Calculated properties

amorphous InGaZnO4 (cooled at 3 K/ps), Ga atom (bonded to 5 O; 3.17 Å from the defect) at an O vacancy holding one H (charge +1; as H on metal; the missing O was bonded to 3 In and 1 Zn; nearest metals In at 2.1 Å, In at 2.1 Å, In at 2.5 Å, Zn at 2.7 Å and Ga at 3.1 Å) by r²SCAN (remark: not checked against measurements; a learned potential made the glass; without the cell's charged background, about 0.2 eV higher per unit of positive charge; with the core hole its sign may differ) → initial-state Ga 1s binding-energy shift (relative to its element's mean in the defect-free film) 0.07 eV, initial-state Ga 1s binding-energy shift (relative to the same atom without the defect) 0.09 eV
amorphous In-Ga oxide (In:Ga = 3:1), Ga atom (with a share of the trapped electrons; neighbours O at 1.84, 1.90 and 1.99 Å; nearest metal In at 2.82 Å; 1.6 Å from the defect) at an O vacancy holding one H (charge -1; as H on metal; the missing O was bonded to 4 In; nearest metals Ga at 1.6 Å, In at 2.2 Å, In at 2.3 Å, In at 2.6 Å and In at 3.7 Å) by r²SCAN (remark: not checked against measurements; a learned potential made the glass; it may ionize in a larger cell; metals trap two of the electrons, and in HSE06 such forms are almost never as stable as charge +1; without the cell's charged background, about 0.2 eV higher per unit of positive charge; with the core hole its sign may differ) → initial-state Ga 1s binding-energy shift (relative to its element's mean in the defect-free film) 0.07 eV, initial-state Ga 1s binding-energy shift (relative to the same atom without the defect) 0.04 eV
amorphous Ga2O3, Ga atom (bonded to 4 O; 3.99 Å from the defect) at interstitial H (charge +1; as a hydroxyl; nearest metals Ga at 2.3 Å, Ga at 2.3 Å, Ga at 2.8 Å, Ga at 2.8 Å and Ga at 3.2 Å) by r²SCAN (remark: not checked against measurements; a learned potential made the glass; without the cell's charged background, about 0.2 eV higher per unit of positive charge; with the core hole its sign may differ) → initial-state Ga 1s binding-energy shift (relative to its element's mean in the defect-free film) 0.64 eV, initial-state Ga 1s binding-energy shift (relative to the same atom without the defect) 0.13 eV
amorphous Ga-Zn oxide (Ga:Zn = 5:1), Ga atom (neighbours O at 1.85, 1.85 and 1.91 Å; H at 1.55 Å; nearest metal Ga at 2.73 Å; 1.55 Å from the defect) at interstitial H (charge -1; as H on metal; nearest metals Ga at 1.5 Å, Ga at 2.0 Å, Ga at 3.2 Å, Zn at 3.3 Å and Ga at 3.6 Å) by r²SCAN (remark: not checked against measurements; a learned potential made the glass; usually not the lowest form at this charge; includes a lasting rearrangement of the glass; without the cell's charged background, about 0.2 eV higher per unit of positive charge; with the core hole its sign may differ) → initial-state Ga 1s binding-energy shift (relative to its element's mean in the defect-free film) 0.12 eV, initial-state Ga 1s binding-energy shift (relative to the same atom without the defect) -0.16 eV